First-principles data

tetragonal WCaO4 was studied in derived from AMSET without the carriers' screening of phonons (r2SCAN's bands fitted to HSE06's, with spin-orbit coupling), and from the phonons' Boltzmann equation (r2SCAN), where its dimensionless figure of merit at 900 K, optimised over electron concentration, with the phonon thermal conductivity scaled from 300 K equals 0.098.
Within derived from AMSET without the carriers' screening of phonons (r2SCAN's bands fitted to HSE06's, with spin-orbit coupling), and from the phonons' Boltzmann equation (r2SCAN+rVV10), Be2MgTe3 in Cmc2_1, #36 (temperature: 900, bands: hse06, carriers: electrons, doping: 19) is found to have a dimensionless figure of merit at 900 K, optimised over electron concentration, with the phonon thermal conductivity scaled from 300 K of 0.57.